Computed values

Calculations on Tl3GaS3 [P-1] with G₀W₀@r2SCAN, before the exciton yield a theoretical fundamental gap from G0W0 without electron–hole interaction of 2.05 eV.

Calculations on LaYAl2O6 [P21/m] with G₀W₀@r2SCAN, before the exciton yield a theoretical fundamental gap from G0W0 without electron–hole interaction of 6.96 eV.